1. amorphous In-Ga-Zn-O (In:Ga:Zn = 4:1:1), O atom (bonded to 2 In, 1 Ga and 1 Zn; 3.12 Å from the defect) at an O vacancy (charge +2; the missing O was bonded to 3 In and 1 Ga; nearest metals Ga at 2.3 Å, In at 2.6 Å, In at 2.6 Å, In at 2.6 Å and Zn at 2.7 Å): DFT (r2SCAN) (remark: such values missed their lab check; a learned potential made the glass) NQCC C_Q for ¹⁷O -2.36 MHz, quadrupolar asymmetry 0.74
2. antipolar Pbca HfO2 (210) slab in vacuum (8 cation layers), Miller indices referred to a 10.0 × 5.2 × 5.0 Å cell, 6 H2O adsorbed per 73 Å² surface cell on each side: PBEsol on r²SCAN+rVV10 geometries (remark: the same calculation in r2SCAN+rVV10 missed its lab check) surface energy γ (mean of both faces, relative to the crystal and free H2O at 0 K) -0.40 J m-2, average adsorption energy E_ads per H2O molecule, referenced to the clean slab (negative if favourable) -1.565 eV
3. Zn4SeS3 (P-43m, cubic), point defect Hf(Zn), alloy with ordered site occupancies: hybrid DFT (HSE06) zero-phonon line for hole capture in charge state +1 2.01 eV, d_FC (hole capture, initial charge state +1) 0.38 eV, average phonon energy ⟨ħω⟩ for hole trapping at a defect of charge +1 35 meV, lower bound on the electron–phonon coupling strength (Huang–Rhys S) for hole capture at defect charge +1 11.0, classical barrier for nonradiative hole capture in charge state +1 1.73 eV, E_em (radiative h⁺ capture, initial charge +1) 1.63 eV
4. interstitial O near the interface of amorphous Al2O3 on amorphous InGaZnO4, 1.5 Å into the amorphous InGaZnO4 from interface 2, bonded to 1 In + 2 O at charge +2, bonded to 1 Al + 1 Ga + 1 In + 1 Zn at charge -2, Fermi level at the VBM of amorphous InGaZnO4, against O2 molecules: hybrid DFT (HSE06) (remark: one site in one model; its depth differs with its charge; not checked against measurements) defect formation energy in charge state -1 3.00 eV
5. amorphous In-Ga oxide (In:Ga = 1:5), Ga atom (bonded to 4 O at 1.81 to 1.87 Å) (the higher in coupling of 2 such), defect-free, quenched sample 6: HSE06 on r²SCAN geometries (remark: such values missed their lab check; a learned potential made the glass) ⁷¹Ga quadrupole coupling C_Q (eQV_zz/h) -15.2 MHz
6. m-ZrO2, Mg(Zr)–Y(Zr) center, charge 0, spin 1/2, about C1 symmetry, nucleus: O with 1 O at 1.32 Å, 1 Zr at 2.28 Å and 1 Y at 2.40 Å, 1.32 Å from the atom with the most spin: DD-PBE0 on HSE06 geometries (remark: the sign means little, as η is near 1) eQV_zz/h at the ¹⁷O nucleus -14.5 MHz
7. single Mn atom on freestanding 1T-SnS2 monolayer with two S vacancies at nearest sites on opposite faces: rev-vdW-DF2 on r²SCAN+rVV10 geometries (remark: the same calculation in r2SCAN+rVV10 missed its lab check; a lower state that displaces an atom of the sheet isn't counted) energy at the most stable site relative to an adatom on the pristine sheet -0.40 eV
8. anatase TiO2, N(O)–N(O) center, charge -1, spin 1/2, about C1 symmetry, nucleus: O with 3 Ti at 1.92 to 2.00 Å, 2.53 Å from the atom with the most spin: DD-PBE0 on HSE06 geometries (remark: this charge is never the stable one) isotropic ¹⁷O hyperfine constant A_iso -1.40 MHz, axial component of the ¹⁷O hyperfine tensor, (A∥ − A_iso)/2 -2.35 MHz, eQV_zz/h at the ¹⁷O nucleus -1.08 MHz, net unpaired spin inside the atomic Voronoi polyhedron 0.015 electrons
9. AlN (F-43m, cubic), stretched along [110], otherwise unconstrained: DFT (r2SCAN) stiffness of the softest long-wavelength acoustic mode at a tensile strain of 17.5% 7.1 GPa
10. surface step H2O* + Br* ⟶ HBr* + OH* on Mo5Si3(110) terminated by Si: optB88-vdW//rev-vdW-DF2 (remark: the same calculation in rev-vdW-DF2 missed its lab check; the path's real top is probably higher; only an estimate, as no saddle converged) activation energy relative to the separately adsorbed reactants 0.93 eV
11. pristine TiN(100), surface Ti atom (bonded to 5 N, and to S of the adsorbate; level with the adsorbate-free surface's top heavy atom; one of 2 alike) beside reacted SF4 (split into FS (on Ti) and 3 × F (on Ti)), areal coverage of 0.86 per square nanometer: RPBE ΔSCF on r²SCAN+rVV10 geometries (remark: its lab check passed, but had no case like this; other products may be lower) XPS chemical shift of Ti 2p3/2 from the substrate component 0.20 eV
12. reaction HfH(cyclo[CCHCHCHCH])Cl* → Hf(cyclo[CCHCHCHCH])Cl* + H* on Hf/N-terminated HfN(100): r²SCAN+rVV10//rev-vdW-DF2 (remark: this method puts whole depositions too far uphill) ΔE_r (each adsorbed species calculated separately) 0.63 eV
13. product complex of the gas-phase protolysis Nb((CH3)3CN)(N(CH3)2)3 + N2H4 → Nb((CH3)3CN)(N(CH3)2)2(NH2NH) + HN(CH3)2, spin-zero state: r²SCAN-D4//ωB97X-D3(BJ) (remark: not checked against measurements) H_rel (298 K, separated reactants as zero) -62.7 kJ/mol
14. (101) surface of α-cristobalite SiO2 with 4.9 Q³ silanols/nm², band of the O-H stretch of OH bonded to Si and Y (one mode per cell) at the reacting site before the step Y-O-H* + HfCl4 → Y-O-HfCl3* + HCl (earlier: YCp3 binds at O-H and loses Cp as CpH, then H2O replaces the grafted group's Cp with OH, releasing CpH (twice)), cell area 1.6 nm²: DFT (PBEsol) (remark: one OH had gained or lost an atom beforehand, which the equation doesn't show) average bond length for the stretching mode 0.971 Å
15. Si (Fd-3m, cubic), Pd_Si at the 60° perfect dislocation, Burgers vector 1/2⟨110⟩, line along ⟨110⟩, glide plane (111), core structure: glide set, with a 5/7 ring and its core atoms paired along the line, one defect per 15.4 Å of line: HSE06 on r²SCAN geometries (remark: the same calculation in r2SCAN missed its lab check) E_b to the dislocation (q = 0, E_b > 0 attractive) 2.14 eV
16. aqueous [Cu(H2P2O7)(H2O)2]⁻, distorted T-shaped, singlet, ligand bound by 1 phosphoryl O, protonated at phosphoryl O ×2; ligand, in any protonation state: pyrophosphate: B3LYP-D4/C-PCM with no outer waters highest harmonic vibrational frequency 3820 cm^-1
17. aqueous B(NH2)2-NHB(NH2)2, before any attack on the bond shown by the dash: B3LYP-D4/C-PCM interatomic distance r(B-N) for the bond to the departing group 1.448 Å
18. underdense amorphous InGaZnO4 of density 5.24 g/cm³, Ga atom (bonded to 4 O; 3.56 Å from the defect) at an O vacancy (charge +2; the missing O was bonded to 1 In, 1 Ga and 1 Zn; nearest metals Ga at 2.4 Å, In at 2.5 Å, Zn at 2.6 Å, Ga at 2.8 Å and Zn at 3.3 Å): DFT (r2SCAN) (remark: not checked against measurements; a learned potential made the glass; without the cell's charged background, about 0.2 eV higher per unit of positive charge; with the core hole its sign may differ) initial-state contribution to the Ga 1s binding energy shift from the average over Ga atoms in the defect-free film 0.22 eV, Ga 1s binding energy shift in the initial-state approximation, relative to the same atom without the defect 0.12 eV
19. InAl3As4 (P-43m, cubic), point defect Mg(i), chemically ordered alloy, elemental reservoirs (Δμ_i = 0 for all species): hybrid DFT (HSE06) (remark: a lower state may be missing; the guest may have taken a host atom's site; not checked against measurements) energy of formation for net charge 0 with the electron chemical potential at the VBM 2.37 eV
20. Ru(0001), with a quarter layer of O in hcp hollows (2×2), band of the skeletal bend at N bonded to two C and two Ru (mixed with the motion of the slab's own bonds; the 3rd highest in wavenumber of 3 such; one mode per cell) at the reacting site after the step Ti(NMe2)4 → Ti(NMe2)3* + NMe2*, 1.0 nm² cell: DFT (PBEsol) (remark: such values missed their lab check in r2SCAN+rVV10; the product may have lower forms) harmonic normal-mode frequency 307 cm^-1
21. amorphous In-Ga-O with In:Ga = 2:1, O atom (bonded to 4 In at 2.06 to 2.36 Å), quenched structure 3, no defects: DFT (r2SCAN) (remark: such values missed their lab check; a learned potential made the glass) NQCC C_Q for ¹⁷O 2.60 MHz, quadrupolar asymmetry 0.62
22. amorphous In-Ga-Zn-O (In:Ga:Zn = 1:1:4), Ga atom (bonded to 4 O; 2.54 Å from the defect) at interstitial H (charge -1; as a hydroxyl; nearest metals Ga at 2.5 Å, Zn at 2.6 Å, Zn at 2.6 Å, Zn at 2.9 Å and Ga at 2.9 Å): LAK on r²SCAN geometries (remark: such values missed their lab check; a learned potential made the glass; it may ionize in a larger cell; metals trap two of the electrons, and in HSE06 such forms are almost never as stable as charge +1) ⁷¹Ga quadrupole coupling C_Q (eQV_zz/h) 15.4 MHz
23. a-HfO2/a-SiO2 stack, O atom (bonded to 1 Si at 1.64 Å and 2 Hf at 2.26 to 2.33 Å; 2.6 Å from the defect's centre; 1.0 Å into the amorphous HfO2 from the interface) at interstitial H (charge -1; 1.5 Å into the amorphous SiO2 from the interface) in a stack: r²SCAN ΔSCF on HSE06 geometries (remark: atoms' shifts narrowly missed their lab check; one small model of the interface) O 1s BE shift vs. the same atom without the defect -0.04 eV
24. reaction Ni(tmeda)Cl2* → Ni(CH3N(CH2)CH2CH2N(CH3)CH3)Cl2* + H* on Al/Ni-terminated NiAl(110) precovered with 3.0 CH3CH(CH2)CH3 per nm², 1.64 nm² cell, tmeda: tetramethylethylenediamine: harmonic transition-state theory on rev-vdW-DF2 (remark: this method missed its lab check on clean surfaces' barriers; the barrier may be far too high, as the path may not begin at the reactant's lowest pose; the barrier may be too low, as DFT didn't follow the whole path; may be too fast, as any rise to the separated fragments isn't counted) log10 k_f(200 °C) in s⁻¹ -5.8, log10 k_f(300 °C) in s⁻¹ -2.8, log10 k_f(400 °C) in s⁻¹ -0.6, decadic logarithm of the reactive sticking coefficient at 300 °C in the absence of blocking by the layer -9.2
25. amorphous In-Ga-Zn-O (In:Ga:Zn = 2:1:2), H atom (neighbours In at 1.83 Å (which has 4 O), In at 2.03 Å (5 O); nearest O at 2.48 and 2.51 Å) at interstitial H (charge -1; as H on metal; nearest metals In at 1.8 Å, In at 2.0 Å, Zn at 2.4 Å, Zn at 2.7 Å and In at 3.2 Å): HSE06 on r²SCAN geometries (remark: such values missed their lab check, which had only other elements; a learned potential made the glass; usually not the lowest form at this charge) nuclear quadrupole coupling constant C_Q of ²H 0.042 MHz, quadrupolar asymmetry 0.71
26. bixbyite In2O3 (Ia-3, cubic), point defect Mg(In), charge -1, S6 symmetry, local vibrational mode: the only one, in a phonon gap: HSE06 at r²SCAN's lattice (remark: its lab check passed, but had no case like this; may lie within the host's longitudinal optical band) mode frequency (harmonic) 267 cm^-1
27. the reaction Si2Cl6* → SiCl2SiCl3* + Cl* on Si-terminated TaSi2(10-12) precovered with 2.6 N(CH3)2 per nm², 1.53 nm² cell: r²SCAN+rVV10//rev-vdW-DF2 (remark: the same calculation in rev-vdW-DF2 missed its lab check on clean surfaces' barriers) activation energy (E_a) relative to the adsorbed reactant state 1.32 eV, transition-state level on the energy profile, with the gas-phase reactant as zero 0.64 eV, change in transition-state energy from the clean surface, with both energies relative to the gas 0.76 eV
28. CH3N(CH3)CH2CH2NCH2 adsorbed on Al-terminated Ni2Al3(10-11): rev-vdW-DF2 (remark: this method missed its lab check on binding energies) ΔG of adsorption at 200 °C and a pressure of 10 Pa, harmonic adsorbate model -1.55 eV, ΔG of adsorption at 300 °C and a pressure of 10 Pa, harmonic adsorbate model -1.22 eV, ΔG of adsorption at 400 °C and a pressure of 10 Pa, harmonic adsorbate model -0.90 eV
29. Ni3Si (Pm-3m), Ca on Ni's site: optB86b-vdW on r²SCAN geometries (remark: not checked against measurements) Ca impurity formation energy, referenced to bulk Ca and bulk Ni 2.66 eV
30. TiF4 on Al-precovered (17.1 nm⁻²), Al-terminated Al3Ti(110), surface cell area 1.4 nm²: optB88-vdW//rev-vdW-DF2 (remark: the same calculation in rev-vdW-DF2 missed its lab check on clean surfaces; it binds differently on the clean surface) ΔE_ads relative to the clean surface (positive = weaker adsorption) 1.89 eV
31. V2N (P-31m, trigonal), vacancy-assisted K migration, V-site substitutional–vacancy pair, vacancy also on the V site: DFT (r2SCAN) (remark: not checked against measurements; activation energies built on it missed their lab check) barrier to migration parallel to the (001) plane 4.55 eV, E_m (3D), upper bound 4.75 eV, highest transition-state energy among the impurity hops, referenced to the ground-state impurity–vacancy complex 4.50 eV
32. 3C-SiC (F-43m, cubic), point defect Sc(Si), net spin moment: 0 μB for charge +1, 1 μB for charge 0: HISS (remark: the spin is unsure; may be a broken-symmetry spin state; such barriers missed their lab check, and real ones can be far lower) height of the crossing point above the initial-state minimum in the configuration coordinate diagram, hole capture at q = 0 0.03 eV, non-radiative hole-capture barrier by Marcus theory, starting from charge state 0 0.03 eV